First-principles data

Compound & Case & Method & Remark & Removal energy (at the easiest site found, with any ligands taken from the surface) [eV] \\
\hline
α-quartz SiO2(10-10) with 7.6 vicinal silanols per nm², after replacing 7.6 OH per nm² by Cl & removal of one surface atom as SiCl4(g), 1.31 nm² slab cell & HSE06//r2SCAN+rVV10 & not checked against measurements; an upper bound & 3.05 \\
rearranged form of amorphous Si3N4 with F and NH, after replacing 5.2 N per nm² by 3 F each & removal of one surface atom as SiF4(g), 1.16 nm² slab cell & rev-vdW-DF2//r2SCAN+rVV10 & not checked against measurements; a rebuilt layer, which a real surface needn't reach; an upper bound; one patch of a glass that a learned potential made & 2.27 \\
initially bare Ru(10-10), after adsorbing 2.2 Br per nm² & removal of one surface atom as Ru(g), 0.92 nm² cell & RPBE//r2SCAN+rVV10 & not checked against measurements; an upper bound; its electronic state is in doubt; r2SCAN+rVV10's magnetism here may be an artefact & 7.13 \\
a-Si2N2O surface with 1.7 NH2, 3.4 OH and 3.4 NH per nm², after 0.8 HF per nm² have adsorbed & removal of one surface atom as H2O(g), 1.18 nm² slab cell & r2SCAN+rVV10 & not checked against measurements; a rebuilt layer, which a real surface needn't reach; an upper bound; one patch of a glass that a learned potential made; the starting surface has a lower form & 3.72 \\
initially bare RuAl(110), after adsorbing 12.0 Cl per nm² & removal of one surface atom as RuCl4(g), 1.00 nm² cell & r2SCAN+rVV10 & not checked against measurements; a rebuilt layer, which a real surface needn't reach; an upper bound; r2SCAN+rVV10's magnetism here may be an artefact & 7.40 \\
bare Au(100) following hydrogen adsorption, 8.9 × 10¹⁴ cm⁻² H added & removal of one surface atom as Au(g), 1.34 nm² slab cell & RPBE//r2SCAN+rVV10 & not checked against measurements; an upper bound & 2.68 \\
initially bare NbN(100) with 2.6 N per nm² removed and 3 Cl put in place of each & removal of one surface atom as NbCl(g), 0.78 nm² slab cell & rev-vdW-DF2//r2SCAN+rVV10 & not checked against measurements; an upper bound & 7.80 \\
rearranged form of bare C54-TiSi2(001), after adsorbing 7.7 F per nm² & removal of one surface atom as Ti(g), 1.57 nm² cell & rev-vdW-DF2//r2SCAN+rVV10 & not checked against measurements; a rebuilt layer, which a real surface needn't reach; an upper bound & 7.33 \\
clean InP(110) surface after uptake of 10.9 I atoms/nm² & removal of one surface atom as InI(g), 1.47 nm² slab cell & rev-vdW-DF2//r2SCAN+rVV10 & not checked against measurements; a rebuilt layer, which a real surface needn't reach; an upper bound & 1.91 \\
bare Ag(100) following fluorine adsorption, 12.0 × 10¹⁴ cm⁻² F added & removal of one surface atom as Ag(g), 1.33 nm² slab cell & r2SCAN+rVV10 & not checked against measurements; a rebuilt layer, which a real surface needn't reach; an upper bound & 3.83 \\
initially clean α-Al2O3(1-102) slab in which 6.6 oxygen atoms per nm² have each been exchanged for 2 Cl & removal of one surface atom as AlCl3(g), 1.22 nm² slab cell & r2SCAN+rVV10 & not checked against measurements; a rebuilt layer, which a real surface needn't reach; an upper bound & 1.36 \\
initially clean TiO2-terminated tetragonal SrTiO3(001) slab with 9.9 HCl per square nanometre adsorbed & removal of one surface atom as H2O(g), 1.21 nm² slab cell & r2SCAN+rVV10 & not checked against measurements; a rebuilt layer, which a real surface needn't reach; an upper bound & 1.93 \\